Calculated properties

Ca4 N4 Ta1 in P-1 | r2SCAN | nearest neighbours (Ta–N) 1.94 Å | nearest neighbours (Ca–N) 2.34 Å
KNaBiCl6 in P312 | r2SCAN+rVV10 | nearest neighbours (Bi–Cl) 2.61 Å | nearest neighbours (Na–Cl) 2.76 Å | nearest neighbours (K–Cl) 3.10 Å
Mn1 S4 Si1 Tl2 in P-1 | r2SCAN+rVV10 | nearest neighbours (Si–S) 2.13 Å | nearest neighbours (Mn–S) 2.41 Å | nearest neighbours (Tl–S) 3.14 Å
Ir1 La4 Zn3 in P4/mmm | r2SCAN | nearest neighbours (La–Ir) 3.11 Å | nearest neighbours (La–Zn) 3.21 Å
Au3 Cs8 I4 in C2/m | r2SCAN+rVV10 | nearest neighbours (Cs–Au) 3.63 Å | nearest neighbours (Cs–I) 3.73 Å